tetragonal hafnium nitride (Hf4N5) (space group I4/m, No. 87) | MACE-MPA-0 (machine-learned potential) | volume: 13 Å^3/atom
hexagonal Ca3BSbO3 (space group P63/mmc, No. 194), substitutional Ge impurity at the B site (GeB), 1 in 6 | DFT (PBEsol) | substitutional energy: 3.8 eV